DFT results

| Formula | Symmetry | System | Theory | Remark | Result |
|---|---|---|---|---|---|
| sapphire (Al2O3) | - | Ca_Al-N_O complex, charge +1, spin 1/2, about C1 symmetry, nucleus: Al with 6 O at 1.80 to 2.03 Å, 3.47 Å from the atom with the most spin | HSE06 | this charge is never the stable one | quadrupole coupling eQVzz/h of ²⁷Al -4.67 MHz; field-gradient asymmetry η 0.71; net spin on the atom (in its Voronoi cell) 0.002 electrons; net s spin on the atom (in its PAW sphere) -0.001 electrons; net d spin on the atom (in its PAW sphere) 0.001 electrons |
| AlN | - | Ca_Al-Hf_Al complex, charge +1, spin 1/2, about C1 symmetry, nucleus: Al with 4 N at 1.85 to 1.90 Å, 1.9 Å from the atom with the most spin, the lower in isotropic coupling's size of 2 such | HSE06 | - | quadrupole coupling eQVzz/h of ²⁷Al 6.02 MHz; field-gradient asymmetry η 0.84; net spin on the atom (in its Voronoi cell) -0.004 electrons; net s spin on the atom (in its PAW sphere) -0.003 electrons; net p spin on the atom (in its PAW sphere) -0.006 electrons; net d spin on the atom (in its PAW sphere) 0.003 electrons |
| MgO | Fm-3m | Al on Mg's site next to Ti on Mg's site, charge 0, spin 3/2, about C2v symmetry, nucleus: Al with 6 O at 1.91 to 1.99 Å, part of the defect, 3.0 Å from the atom with the most spin | r2SCAN on HSE06 geometries | - | quadrupole coupling eQVzz/h of ²⁷Al 2.41 MHz; net spin on the atom (in its Voronoi cell) 0.013 electrons |
| tetragonal ZrSiO4 | I4_1/amd | Al_Si-P_Si complex, charge +1, spin 1/2, about Cs symmetry, nucleus: Al with 4 O at 1.71 to 1.81 Å, part of the defect, 1.81 Å from the atom with the most spin | PBEsol on HSE06 geometries | the sign means little, as η is near 1 | quadrupole coupling eQVzz/h of ²⁷Al -11.6 MHz |